## CdHgBeS3 [Imm2]
GGA-PBEsol results
mean electron mass: 0.14 m_e

## Cu2Pd6B [Fm-3m], with the lattice vectors of Pd6Ag2B
GGA-PBEsol results
bulk modulus: 132 GPa

## CdZn3O4 [P-4m2], -2.25% biaxial strain in the (001) plane, other dimensions held
r²SCAN results
reflectance at 589 nm: 13.31 %
refractive index at 589 nm: 2.010
extinction coefficient at 589 nm: 0.463
refractive index at 193 nm: 1.930
extinction coefficient at 193 nm: 0.481

## RuPt4Zn [P4/mmm]
PET-OMat-S (machine-learned potential) results
remark: without LO-TO splitting
top optical phonon: 212 cm-1

## Ga2Si2O7 [C2/m], uniaxially strained by -2.4% along [001]
GGA-PBEsol results
volume: 10 Å³/atom

## ordered Cd0.5Zn0.5O [I41/amd], at p = 2.5 GPa
PET-MAD-S 1.6 (machine-learned potential) results
volume: 11 Å³/atom

## Ba2Mn2Rh2As3P [C2]
r²SCAN results
density of states within about 0.2 eV of the Fermi level: 0.557 states/eV per atom

## NiCoNb2Si2 [R-3m]
HSE results
energy of formation: 0.0 eV/atom

## Y2TiLi6 [P6/mmm]
DFT-LDA results
density of states within about 0.2 eV of the Fermi level: 1.175 states/eV per atom
largest spin moment on one atom: 0.000 μB

## Ga3NbZr4 [I4/mmm]
GGA-PBEsol results
energy of formation: -0.5 eV/atom

## Au2InGa2 [P63/mmc], +1% uniaxial strain along [0001]
GGA-PBEsol results
density of states within about 0.2 eV of the Fermi level: 0.322 states/eV per atom
energy relative to the unstrained cell: 0.699 meV/atom
uniaxial stress, positive in tension: 1.234 GPa

## SnPb2SrTe4 [P4/mmm], +0.75% [110]/[001] shear strain
HSE results
theoretical band gap: 1.1 eV